DFT results

| Formula | Space group | Method | Remark | E_form [eV atom⁻¹] |
|---|---|---|---|---|
| TiZrPtS6 | P3m1 | LDA | doubtful: it includes the strain energy of another functional's geometry | -1.17 |